{"compound": "CoIrCuSi", "space_group": "F-43m", "method": "DFT-r2SCAN", "colour CIELAB (L*)": 78, "colour CIELAB (a*)": 2, "colour CIELAB (b*)": 7, "colour CIELAB (C*)": 7}
{"compound": "NaPO3", "space_group": "P-1", "method": "DFT-r2SCAN", "bulk over shear modulus": 1.76, "longitudinal sound speed [km/s]": 5.65, "transverse sound speed [km/s]": 3.21, "mean sound speed [km/s]": 3.57, "Debye temperature [K]": 457, "minimum lattice thermal conductivity [W/(m K)]": 1.2}
{"compound": "Pd3Pt4In2", "space_group": "C2/m", "method": "DFT-r2SCAN", "elastic constant (C44) [GPa]": 82.5, "elastic constant (C55) [GPa]": 47.7, "elastic constant (C66) [GPa]": 65.3, "elastic constant (C15) [GPa]": 13.5, "elastic constant (C25) [GPa]": 3.2, "elastic constant (C35) [GPa]": -20.7}
{"compound": "MnFe2Ni", "space_group": "I4/mmm", "method": "r²SCAN with spin–orbit coupling", "spin magnetisation [T]": 0.52}